1. BaCaScNbO6 in #216: DFT-r2SCAN (remark: doubtful: the cell and its end members may not have kept one structure) energy of mixing from Ba2ScNbO6 and Ca2ScNbO6 in the Fm-3m structure 11.93 meV/atom